compound  symmetry  case  functional  remark  result
Ge<sub>2</sub>Ni<sub>2</sub>Y  #139  -  PBE  -  atomic volume 16.3 Å^3/atom
Mg3Bi  Pm-3m  Cd substituting for Bi, 25% Cd  r2SCAN+D3(BJ)  -  DOS near E<sub>F</sub> (about ±0.4 eV) 0.371 states/eV per atom
beta-ZrSi  Cmcm  (110) surface, 14.0 Å film  PBE  doubtful: it includes the strain energy of another functional's geometry  surface energy σ 2.39 J m⁻²
Ti2GeO6  C2  -  PBEsol  doubtful  reciprocal of the direction-averaged inverse hole effective mass 2.723 mₑ
MnOsTi<sub>2</sub>  #225  -  PBEsol  -  net magnetization 0.15 μ_B/atom
ordered Hf<sub>0.5</sub>Ti<sub>0.5</sub>N  #12  (010) face, 6.1 Å thick film  LDA  -  average nearest-neighbor distance 2.037 Å; slab thickness d between the centres of the outermost atoms 4.525 Å; separation of the closest pair of atoms 1.953 Å
Zn2TeSe  P-4m2  -  MACE-MPA-0 (machine-learned potential)  -  largest normal-mode wavenumber at the simulation cell's Brillouin-zone center 181.0 cm⁻¹; energy relative to the composition-weighted average of ZnTe and ZnSe in their F-43m forms 27.37 meV per atom
ordered K<sub>0.5</sub>Na<sub>0.5</sub>LiTe  #51  (110) face, 4.6 Å thick film  PBEsol  -  average nearest-neighbor distance 2.815 Å; slab thickness d between the centres of the outermost atoms 3.068 Å; separation of the closest pair of atoms 2.654 Å